DFT results

With r2SCAN+rVV10, we obtain for RuCp2 adsorbed on bare MgO(100) (0.71 intact molecules per nm²) a shortest nonbonded distance from adsorbate H to surface Mg of 2.98 Å.